According to LAK on r²SCAN geometries, a metal with a share of the trapped electrons at interstitial H (charge -1; with two electrons trapped on metals) in a-GaZnO (Ga:Zn = 5:1) (remark: such values missed their lab check; a learned potential made the glass; some sites may ionize in a larger cell; most sites include a lasting rearrangement of the glass) has an average absolute value of e²qQ/h (C_Q) for ⁶⁷Zn at 9 such sites occupied by zinc of 23.6 MHz, a lower end of the range of ⁶⁷Zn C_Q magnitudes across 9 sites occupied by zinc of 17.1 MHz, an unsigned ⁶⁷Zn QCC (C_Q), max. over 9 Zn sites of 34.5 MHz and a 1σ dispersion in the magnitude of C_Q (e²qQ/h) for ⁶⁷Zn over 9 zinc sites of 6.2 MHz.

According to PBEsol ΔSCF on r²SCAN+rVV10 geometries, an O atom (in C8H19HfN2O2; bonded to C and Hf; one of 2 alike) of the adsorbed product of the step O-Hf(NEtMe)3* + AcOH → O-Hf(NEtMe)2(OAc)* + HNEtMe (earlier: Hf(NEtMe)4 binds at O-H and loses NEtMe as HNEtMe) on α-cristobalite SiO2(101) with 4.9 Q³ silanols/nm² (coverage 0.61 × 10¹⁴ cm⁻²) (remark: its lab check passed, but had no case like this; the product may have lower forms) has a binding energy Eb of the oxygen 1s level with respect to the vacuum level of the surface without adsorbates (calibrated to one measured line) of 537.66 eV and an O 1s relative binding energy (substrate line set to zero) of -0.29 eV.

At the PBE0-D3(BJ)//ωB97X-D3(BJ) level, the gas-phase dissociative electron attachment e⁻ + SeCl(OtBu) → Se(OtBu)⁻ + Cl (remark: not checked against measurements) shows a thermodynamic energy threshold E_thr at 0 K of 0.96 eV.

At the RPBE ΔSCF on r²SCAN+rVV10 geometries level, an I atom (bonded to Ti, and to 3 Rh of the surface; one of 3 alike) of intact adsorbed TiI4 on bare Rh(111) surface (coverage 1.01 × 10¹⁴ cm⁻²) (remark: not checked against measurements; partly dissociated, with a bond stretched by over 18%; at best metastable, as a reacted form is lower) shows a core-level I 3d5/2 binding-energy shift (relative to I bonded to Ti in gaseous titanium tetraiodide, after adding the adsorbate-free surface's work function) of -1.16 eV.

At the HSE06 on r²SCAN geometries level, an O atom (bonded to 2 In and 1 Ga; to 2 In and 2 Ga without the defect; 2.90 Å from the defect) at an O vacancy holding one H (charge +1; as H on metal; the missing O was bonded to 1 In, 2 Ga and 1 Zn; nearest metals Ga at 1.9 Å, In at 2.4 Å, Zn at 2.5 Å, Ga at 2.6 Å and Ga at 3.5 Å) in amorphous mixed oxide of indium, gallium and zinc in the atomic proportions 3:2:1 (remark: such values missed their lab check; a learned potential made the glass) shows a C_Q(¹⁷O) of 2.06 MHz.

According to DFT-PBEsol, Ti_1 on monolayer MoSe2 (remark: the same calculation in r2SCAN+rVV10 missed its lab check on metal adatoms; a closer site of lower spin may have been missed) has an Ead, free-atom reference (negative for exothermic adsorption) of -2.500 eV.

At the hybrid DFT (HSE06) level, an N dangling bond (backed by three Ga) with added F near the interface of Si3N4 on the polar faces of GaN (1.0 Å into the GaN from interface 2, the N face, (000-1), of GaN against Si3N4) (remark: one site in one model; the site was built around H, so may be tight; a lower structure may be missing; a nearby site is lower; a lower state of another sort isn't counted; not checked against measurements) shows an energy gain on capture of a free F atom (positive if bound) without change of the charge state 0 of 2.04 eV and an energy gain upon attaching an isolated fluorine atom with the electron chemical potential at the VBM of GaN of 2.04 eV.

At the r²SCAN-D4//ωB97X-D3(BJ) level, the gas-phase dissociative electron attachment e⁻ + CrCpF → CrCp + F⁻ (remark: not checked against measurements) shows a thermodynamic energy threshold E_thr at 0 K of 2.44 eV.

At the DFT (LDA) level, layered hexagonal (held flat) Zn0.67Mg0.33O with Sc on 12.5% of the cation sites and compensating vacancies on 6.25% of the cation sites (stress-free, one quasi-random Zn23Mg16Sc6O48 cell) (remark: not checked against measurements) shows a relative energy with respect to the wurtzite phase of -14.3 meV per formula unit.

At the DFT-PBEsol level, substitutional Ru on the Si site (Ru_Si) in 4H-SiC [P6_3mc] (4H, hexagonal Si site, charge state +1, 1 unpaired electron) (remark: rough, as its electronic state depends on the k-points; the force constants are rough; sensitive to a small gap between the defect's levels) shows a longitudinal force constant ΦL(Ru–C) for the 3 C atoms nearest to Ru of 11.9 eV/Å² and a bond-stretching force constant k between Ru and its 4th closest C atom of 12.3 eV/Å².

According to DD-RSH-CAM, Sr on B's site in cubic BAs [F-43m] (remark: this method missed its lab check on levels) has a ZPL position for hole capture by a center of charge -1 of 0.91 eV.

At the DFT (r2SCAN) level, Cr impurity at the bcc-Mo Σ11(113)[1-10] STGB (one solute per 0.99 nm² of boundary area) (remark: not checked against measurements) shows an energy change on moving the solute from a substitutional site in bulk Mo to its most stable site on either fracture surface of -0.69 eV.